Calculated properties

3R-GaSe, Cr substitutional on Ga (site 1 of 2), sublattice concentration 1/14 by rVV10 => substitution energy 1.84 eV
CrTaGe, (10$\bar{1}$0)-oriented slab, film thickness ~12 Å, plane indexed on the ordered lattice, Zr replacing the outermost Ta atoms by HSE06 => calculated band gap E$_g$ 0.00 eV